{"formula": "the gas-phase reaction MoF5 → MoF4 + F", "xc": "PBE0-D3(BJ)", "bond dissociation enthalpy (BDE) at 298 K [kJ mol⁻¹]": 383.2, "ΔS of reaction at T = 298 K and p = 1 bar [J/(mol K)]": 138}